First-principles data

Calculations on Cs4Re6Se13 (C2/c) with r2SCAN+rVV10 yield an effective mass of electrons of 2.10 m₀. Calculations on La3Rh4Si4 (I-43m) with DFT-r2SCAN yield an interband contribution to ε2 at 0.5 eV of 34, an interband contribution to ε2 at 0.75 eV of 22, an interband contribution to ε2 at 1 eV of 28, an interband contribution to ε2 at 1.25 eV of 22, an interband contribution to ε2 at 1.5 eV of 21 and an interband contribution to ε2 at 2 eV of 17. With DFT-HSE06, we obtain for LiRa2RuO6 (Fm-3m) a maximum absolute local magnetic moment on Ru (atomic-sphere integration) of 0.52 μ_B. With DFT-r2SCAN, we obtain for TaMoPt2 (P4/mmm) a V/N of 15.6 A^3/atom.